Computed values

- H-terminated Si(111), reaction GeCl2(g) + H* → GeHCl2* (insertion in a surface bond) at a surface Si atom, in-plane supercell area 1.15 nm²: transition-state theory on r²SCAN+rVV10 (remark: not checked against measurements) log10 r (r in s⁻¹ per free site), from the gas phase at 1 Torr and 400 °C -3.8, log10 r (r in s⁻¹ per free site), from the gas phase at 1 Torr and 600 °C -2.6, log10 r (r in s⁻¹ per free site), from the gas phase at 1 Torr and 800 °C -1.8, log10 r (r in s⁻¹ per free site), from the gas phase at 1 Torr and 1000 °C -1.2, log10 k_ads→TS (k in s⁻¹) at 400 °C 4.5, log10 k_ads→TS (k in s⁻¹) at 600 °C 6.2
- F-covered amorphous SiO2 (4.1 F atoms/nm²), ligand transfer F* + SnCl4 → Cl* + SnFCl3, which hands Cl to a top Si atom (originally bonded to 3 O and 1 F), 1.45 nm² slab cell: transition-state theory on ωB97M-V//r²SCAN+rVV10 with a CCSD(T) cluster correction (remark: r2SCAN+rVV10 missed its lab check on barriers; one patch of a glass that a learned potential made; the surface is metastable, as it has a lower form) log10 r (r in s⁻¹ per free site) from the gas phase at 1 Torr, 150 °C -14.8, log10 r (r in s⁻¹ per free site) from the gas phase at 1 Torr, 250 °C -11.9, log10 r (r in s⁻¹ per free site) from the gas phase at 1 Torr, 350 °C -9.9, log10 k_ads→TS (s⁻¹) at 150 °C, adsorbed state as reactant -9.7, log10 k_ads→TS (s⁻¹) at 250 °C, adsorbed state as reactant -5.7, log10 k_ads→TS (s⁻¹) at 350 °C, adsorbed state as reactant -2.9
- H-covered Ge(001)-2×1, reaction SiH3CH3(g) + H* → SiH2CH3* + H2(g) (exchange with a surface group; the two bonds swap partners) at a surface Ge atom, 2.56 nm² cell: transition-state theory on RPBE//r²SCAN+rVV10 (remark: not checked against measurements) log10 r (r in s⁻¹ per free site), from the gas phase at 1 Torr and 300 °C -19.5, log10 r (r in s⁻¹ per free site), from the gas phase at 1 Torr and 400 °C -16.1, log10 r (r in s⁻¹ per free site), from the gas phase at 1 Torr and 500 °C -13.7